Computed values

Task: estimate the DFT (r2SCAN) result for sulfur solute at the Σ3[1-10](111) symmetrical tilt grain boundary in body-centered cubic tungsten (W substitutional site, 2.0 Å off the boundary plane, 1 solute/0.70 nm²) (remark: this method missed its lab check).
Answer: solute segregation energy, referenced to a substitutional site in bulk W (negative values favour segregation) -1.50 eV